Computed values

| compound | symmetry | case | functional | result |
|---|---|---|---|---|
| ZnSiN2 | R3m | (11-20) surface, 9.1 Å film | HSE06@PBE | calculated direct gap E_g,dir 2.581 eV |
| LuNbO4 | P2/c | (001) surface, 7.8 Å film | DFT-PBEsol | surface formation energy 1.02 J/m2 |